Calculated properties

## thermal ALD of Ni on Ni(111) from Ni(tmeda)Cl2, then O2, then H2, doses: 10 Pa for 2 s then 100 Pa for 10 s then 100 Pa for 10 s, with 5 s purges, tmeda: tetramethylethylenediamine
a mean-field microkinetic model on RPBE//rev-vdW-DF2 (worse than guessing on published processes) results
remark: this model missed its lab check; the model has no sink for the precursor's carbon, so any that stays limits growth; the precursor may be bound too weakly, as this method favours another spin
minimum ALD-window substrate temperature (50–400 °C scanned): 325 °C